| formula | symmetry | case | functional | remark | result |
|---|---|---|---|---|---|
| CHCHCCCHCHCC* + O* → CCHCCCHCHCC* + OH* on Rh(100) | - | - | rev-vdW-DF2 | this method missed its lab check | activation energy relative to the separately adsorbed reactants 1.26 eV |
| hydroxylated wurtzite ZnO(10-10), with 3.0 terminal OH, 3.0 bridging OH and 3.0 H2O per nm² | - | Si atom (in C4H13N2Si; bonded to H and 2 N, and to O of the surface) of the adsorbed product of the step O-H* + SiH(NMe2)3 → O-SiH(NMe2)2* + HNMe2, coverage 0.75 per nm² | PBEsol ΔSCF on r²SCAN+rVV10 geometries | not checked against measurements; the product may have lower forms | Si 2p3/2 core-level shift relative to Si bonded to H and 3 N in gas-phase SiH(NMe2)3 -0.52 eV |
| SiO2-capped Si0.75Ge0.25(110) pseudomorphically strained to silicon | - | Si dangling bond (backed by three O) with added OH (charge 0; 4.5 Å into the amorphous SiO2 from the interface; nearest its centre are O at 0.5 Å, H at 1.0 Å and Si at 1.3 Å) in a stack | PBEsol on HSE06 geometries | atoms' shifts narrowly missed their lab check; one small model of the interface | defect-induced O 1s core-level binding-energy shift without final-state effects, for an individual atom 3.7 Å from the defect centre -0.04 eV; defect-induced Si 2p core-level binding-energy shift without final-state effects, for an individual atom 3.8 Å from the defect centre -0.08 eV; defect-induced Si 2p core-level binding-energy shift without final-state effects, for an individual atom 3.9 Å from the defect centre 0.17 eV; defect-induced O 1s core-level binding-energy shift without final-state effects, for an individual atom 3.9 Å from the defect centre 0.09 eV; defect-induced Si 2p core-level binding-energy shift without final-state effects, for an individual atom 4.0 Å from the defect centre -0.06 eV; defect-induced O 1s core-level binding-energy shift without final-state effects, for an individual atom 4.0 Å from the defect centre -0.08 eV |
| amorphous phase of Si2N2O | - | reaction Si-O + H2S → Si-SH + H-O of one molecule with one Si-O bond, for the bond with the lowest-energy transition state found | r²SCAN+rVV10 | barely checked against measurements; a learned potential made the glass; probably about 0.2 eV too low, to judge by coupled cluster on molecules; the attacked bond doesn't fully break | ΔE‡ relative to the molecule's lowest minimum beside the bond 0.58 eV |
| Ir(111), with a quarter layer of O in fcc hollows (2×2) | - | surface Ir atom (bonded to O and 9 Ir, and to C of the adsorbate; 1.0 Å below the adsorbate-free surface's top heavy atom; one of 2 alike) beside intact adsorbed dicobalt hexacarbonyl tert-butylacetylene, coverage 0.98 per nm² | r²SCAN on r²SCAN+rVV10 geometries | at best metastable, as a reacted form is lower | ground-state Bader charge of Ir 0.24 e; q_Bader(Ir) with the core hole (hole charge included) 0.08 e |
| C2H4 + clean bixbyite Y2O3(111) system | - | undissociated, 0.52 molecules/nm² | r²SCAN+rVV10 | - | Bader charge on the adsorbate (net, positive for electron loss) -0.01 e; vacuum level shift ΔE_vac due to adsorption -0.13 eV |
| single Ti adatom on free-standing pristine monolayer 1H-WSe2 under 2% biaxial tensile strain | - | at its most stable site | r²SCAN+rVV10 | at its deepest site the atom has taken the place of one W, which it pushed off | atom-to-midplane distance of the sheet 0.00 Å; atoms-in-molecules (AIM) charge on Ti 1.41 e; local magnetic moment on the Ti atom from Hirshfeld partitioning 0.00 μ_B; total spin moment of the cell 0.0 μ_B; nearest-neighbor Ti–Se distance 2.41 Å; nearest-neighbor Ti–W distance 2.44 Å |
| ordered GeSe0.25S0.75 | P-1 | niobium dopant on a germanium site, ordered alloy, Wyckoff site 2i with 3 S neighbors at an average distance of 2.44 Å, chemical potentials of the pure elements | HSE06 | a hybrid suits this metal reservoir poorly; not checked against measurements | energy of formation for net charge -2 with the electron chemical potential at the VBM 2.52 eV |
| amorphous SiO2 with 4.1 OH/nm² | - | band of the bend of CH bonded to two C and Hf (mixed with the C-C stretch of CH bonded to two C and Hf; antisymmetric deformation of CH3 bonded to N; the highest in wavenumber of 6 such; 3 modes per cell) at the reacting site before the step O-H* + (O)2Hf(C5H5)(NMe2)* → (O)3Hf(C5H5)* + HNMe2 (earlier: HfCp(NMe2)3 binds at O-H and loses NMe2 as HNMe2, then the grafted group loses NMe2 as HNMe2 to another O-H), 1.5 nm² per periodic cell | r²SCAN+rVV10 | one small patch, and a learned potential made the glass | share of the assigned vibration in the band 47 % |
| anatase O2Ti | - | vanadium dopant on a titanium site, charge 0, spin 1/2, about Cs symmetry, nucleus: Ti with 6 O at 1.90 to 1.99 Å, 3.01 Å from the atom with the most spin, mean of 2 alike | DD-PBE0 on HSE06 geometries | - | atomic spin population (Voronoi partitioning) 0.005 electrons |
| bixbyite In2O3 | Ia-3 | molybdenum dopant on an indium site, In site (C2), charge +2, total moment 1 μB, without free-carrier scattering | PBEsol (partly with r²SCAN force constants) + T-matrix and Boltzmann transport | the same calculation in r2SCAN missed its lab check on dopants that give free carriers; the defect's scattering is probably a little low; leaves out scattering by the defect's spin or reorientation; the force constants are rough; sensitive to a small gap between the defect's levels | lattice heat conductivity for 1 × 10¹⁷ defects per cubic centimetre at room temperature 12.8 W/(m K); lattice thermal conductivity κL (300 K, 1e18 defects/cm³) 12.8 W/(m K); lattice thermal conductivity at room temperature for a defect concentration of 1 × 10¹⁹ cm⁻³ 12.6 W/(m K); κph (T = 300 K, N_def = 1 × 10²⁰ cm⁻³) 11.3 W/(m K); lattice part of the thermal conductivity at room temperature with 1 × 10²¹ defects per cm³ 7.47 W/(m K) |
| monoclinic HfO2 | - | defect pair of a sulfur dopant on an oxygen site and a zirconium dopant on a hafnium site, charge -1, spin 1/2, on the O site with 3 Hf at a mean 2.08 Å, about C1 symmetry, nucleus: Hf with 7 O at 2.05 to 2.26 Å, 5.6 Å from the atom with the most spin | r²SCAN on HSE06 geometries | hardly checked against measurements for such a metal; the isotropic part lacks core polarization | ¹⁷⁷Hf Fermi contact hyperfine interaction 7.20 MHz; axial part (A∥ − A_iso)/2 of the ¹⁷⁷Hf hyperfine tensor -0.18 MHz |
| TaC | Fm-3m | in shear on (111) along [11-2], other stresses relaxed | r2SCAN | - | relative change in shear-plane spacing at 1.4% shear strain 0.0 %; relative change in shear-plane spacing at 3.5% shear strain 0.1 %; relative change in shear-plane spacing at 7% shear strain 0.5 %; relative change in shear-plane spacing at 10.5% shear strain 1.1 % |
| PH3/TiC(100) adsorption system with a bare substrate | - | coverage 0.82 per nm², reacted: split into PH2 (on C and Ti) and H (on C), 1 P-H bond opened | RPBE | the same calculation in r2SCAN+rVV10 missed its lab check; other products may be lower | energy change on reactive adsorption of the gas-phase molecule (negative if exothermic) -0.71 eV |
| amorphous InGaZnO_x (In/Ga/Zn molar ratio 2/1/3) | - | 24 In atoms, pristine, quenched model 3 | r2SCAN | such values missed their lab check, which had only other elements; a learned potential made the glass | absolute indium-115 quadrupolar coupling C_Q averaged over all indium atoms 181 MHz; average magnitude of C_Q(¹¹⁵In) for the 8 In atoms bonded to 5 O 159 MHz; average magnitude of C_Q(¹¹⁵In) for the 14 In atoms bonded to 6 O 195 MHz |
| (NH2 + H)/Si(100)-(2×1) (one pair on each dimer, every NH2 on the same side of the row) | - | etch step (*Si)2(*SiH)Si(NH2) + HF(g) + H2O(g) → (*Si)(*SiH)SiF(NH2) + *SiH + H2O(g) (HF breaking the Si-Si back bond, with H2O as the proton's relay), A_cell = 1.18 nm² | RPBE//r²SCAN+rVV10 | r2SCAN+rVV10 missed its lab check on barriers | Ea (from the adsorbed state) 2.28 eV |
| W | Im-3m | free-standing 4.94 nm thick (110) film, 22 atomic layers, 300 K, current along [1-1-1] | RPBE on rescaled r²SCAN geometries | not checked against measurements | Sharvin conductance per unit width 57.1 G₀/nm; Sharvin conductance per unit cross section GSh/A 0.890 ×10¹⁵ S/m²; area-normalized ballistic conductance relative to bulk 1.03; relative conductivity σ/σ_bulk (constant-τ approximation, same τ for both) 0.932 |
| isolated slab with 6 metal-atom layers built from bulk P21/c ZrO2 in the (001) orientation | - | 2 × 1 lateral supercell, no passivation, Sm_Zr ×2 and V_O ×1 per 54 Å² cell, dopants in the outermost cation plane | one-shot HSE06 on r²SCAN+rVV10 orbitals and geometries | not checked against measurements | Sm incorporation energy from bixbyite Sm2O3 with monoclinic ZrO2 formed -0.109 eV per Sm |
| amorphous gallium-zinc oxide (1:2 Ga:Zn) | - | Zn atom (bonded to 4 O; to 5 O without the defect; 2.26 Å from the defect) at an O vacancy (charge 0; the missing O was bonded to 1 Ga and 3 Zn; nearest metals Ga at 1.4 Å, Zn at 1.6 Å, Zn at 2.2 Å, Zn at 2.3 Å and Zn at 3.2 Å) | r2SCAN | such values missed their lab check; a learned potential made the glass | ⁶⁷Zn C_Q 15.4 MHz; EFG asymmetry parameter η 0.59 |
| cubic diamond (C) | - | substitutional cadmium, charge +1, spin 3/2, about Td symmetry, nucleus: Cd with 12 C at 1.92 to 2.58 Å, part of the defect, 1.92 Å from the atom with the most spin | HSE06 | - | atomic spin population (Voronoi partitioning) 0.301 electrons; site-projected net spin of s character (PAW sphere) -0.037 electrons; p-projected spin magnetization within the atom's PAW sphere 0.409 electrons; atomic d spin population ρd (PAW sphere) 0.170 electrons; f-orbital spin population in the atom's PAW sphere 0.026 electrons |
| amorphous In-Ga oxide (In:Ga = 1:1) | - | Ga atom (bonded to 4 O; 2.75 Å from the defect) at interstitial H (charge -1; as a hydroxyl; nearest metals In at 2.4 Å, Ga at 2.4 Å, Ga at 2.5 Å, Ga at 2.8 Å and Ga at 3.1 Å) | r2SCAN | such values missed their lab check; a learned potential made the glass; it may ionize in a larger cell; metals trap two of the electrons, and in HSE06 such forms are almost never as stable as charge +1 | ⁷¹Ga quadrupole coupling constant (C_Q) 23.3 MHz; EFG asymmetry parameter η 0.68 |
| otherwise clean Ge(001)-2×1 | - | reaction PH* → P* + H* (decomposition of an adsorbed fragment; the group's H moves to a surface Ge atom that is bonded to its site) bridging neighbouring atoms of two dimers in one row (Ge and Ge), 2.56 nm² cell | RPBE//r²SCAN+rVV10 | not checked against measurements; other bonds change too; the surface rearranged as it relaxed | reaction energy (negative = exothermic) 0.22 eV |
| amorphous In-Ga-Zn oxide (In:Ga:Zn = 1:4:1) | - | O atom (bonded to 1 In and 3 Ga; 2.42 Å from the defect) at interstitial H (charge -1; as a hydroxyl; nearest metals Ga at 2.3 Å, Zn at 2.6 Å, Ga at 2.6 Å, In at 2.8 Å and Zn at 2.9 Å) | HSE06 on r²SCAN geometries | such values missed their lab check; a learned potential made the glass; metals trap two of the electrons, and in HSE06 such forms are almost never as stable as charge +1; includes a lasting rearrangement of the glass | NQCC C_Q for ¹⁷O -2.66 MHz |
| CdTe | F-43m | S substituting for Te at the Te core of a 30° Shockley partial, dislocation with b = 1/6⟨112⟩ and u = ⟨110⟩ on the (111) slip plane, lowest-energy core found, one defect per 18.5 Å of dislocation | r2SCAN | this method missed its lab check in Si | defect–dislocation binding energy for q = 0, positive for attraction 0.13 eV |
| Rh in place of one Al atom 2.8 Å below the Al-terminated RuAl(100) surface | - | - | r²SCAN+rVV10 on rescaled rev-vdW-DF2 geometries | the same calculation in rev-vdW-DF2 missed its lab check on pure metals | E_f(Rh_Al) with respect to solid Rh and Al 2.22 eV; E_segr from a like site at 5.8 Å depth to this site (negative if exothermic) -0.16 eV |
| antiferrodistortive O3SrTi | - | defect pair of an aluminum dopant on a titanium site and a fluorine dopant on an oxygen site, 0 charge state, O site with O–Ti 1.96 Å ×2 and O–Sr 2.76 Å ×4 | r2SCAN | such values missed their lab check, which had only other elements | Sr 3d BE(defective) − BE(pristine), initial state only, 2-atom mean for the lower-valued of 2 kinds of site at 3.0 Å from the defect centre 0.01 eV; initial-state ΔEB(Sr 3d) w.r.t. perfect crystal (avg. of 2 atoms at r = 3.0 Å from defect center, higher-valued of 2 site types at this r) 0.07 eV; initial-state Ti 2p core-level shift ΔEB with respect to the perfect crystal for the atom at 3.2 Å from the defect centre -0.20 eV |
| a bilayer of GaSe-type Ga2SeTe (Te-Ga-Ga-Se from the bottom) on GaSe-type Ga2SeTe (Se-Ga-Ga-Te from the bottom) sliding from AbbA BccB to AbbA CaaC stacking | - | sites lettered from the bottom, anions in capitals | HSE06-D3(BJ) on r²SCAN+rVV10 geometries | not checked against measurements | change in the electrostatic potential discontinuity, top-side minus bottom-side vacuum 57.0 mV; switchable 2D polarization (half the absolute change in out-of-plane dipole moment per unit area) 0.252 pC/m |
| interstitial H in amorphous In-Sn oxide (In:Sn = 5:1) | - | 155-atom sample no. 6, Fermi level at the conduction band minimum, against ½H2 | HSE06 (relaxed in HSE06) | a learned potential made the glass; the activation energy is too high, to judge by measurements on In-Ga-Zn oxides | formation energy of the most stable site plus percolation barrier for migration, charge +1 -0.43 eV |
| MgZnO2:Al (Pmc2₁, No. 26) with Al substituting for 3.12% of the Zn (6.6×10²⁰ cm⁻³) | - | periodically doped ordered alloy, neutral impurities, r2SCAN cell parameters from before doping, excluding SOC | TASK on r²SCAN geometries | the same calculation in HSE06 missed its lab check | calculated shift in band-gap energy when the undoped host is given as many electrons, balanced by a uniform positive background charge -0.048 eV; optical gap widening in a charged cell of the undoped host with as many extra electrons and a uniform positive background 0.652 eV; electron optical effective mass (undoped host, same electron concentration, jellium background) 0.456 m_0; intraband plasma frequency of the pure host at equal electron doping with a homogeneous neutralizing background 1.41 eV |
| zircon (O4SiZr) | - | cerium dopant on a zirconium site | r²SCAN with HSE06 band edges | less sure for a partly filled d or f shell; may be too deep; the host's gap may be too narrow; not checked against measurements | ε(0/−1) − Ev 4.09 eV; Ec − ε(0/−1) 2.36 eV |
| amorphous indium-gallium oxide (1:2 In:Ga) | - | In atom (bonded to 6 O; 3.68 Å from the defect) at an O vacancy holding one H (charge -1; as H on metal; the missing O was bonded to 3 Ga; nearest metals Ga at 1.6 Å, In at 2.2 Å, Ga at 2.3 Å, Ga at 2.9 Å and Ga at 3.4 Å) | HSE06 on r²SCAN geometries | such values missed their lab check, which had only other elements; a learned potential made the glass; metals trap two of the electrons, and in HSE06 such forms are almost never as stable as charge +1; the sign means little, as η is near 1 | QCC C_Q for In-115 79 MHz |
| CH3NH2* dissociation into CH3* and NH2* on Pt(111) | - | - | harmonic transition-state theory on optB88-vdW//rev-vdW-DF2 | the same calculation in rev-vdW-DF2 missed its lab check on barriers | log10 kf(200 °C) in s⁻¹ -10.2; log10 kf(300 °C) in s⁻¹ -6.1; log10 kf(400 °C) in s⁻¹ -3.3; common logarithm of the rate constant of the back reaction in s⁻¹ per site, at 300 °C and unit coverages -3.4; base-10 logarithm of the reactive sticking coefficient at 300 °C -11.1 |